DFT-r2SCAN run on wurtzite AlN (P63mc), Sc on Al's site next to a vacancy of N, charge +3 (remark: such values missed their lab check) finished: initial-state N 1s core-level binding energy shift relative to the pristine crystal for an atom 5.1 Å from the defect center = 2.00 eV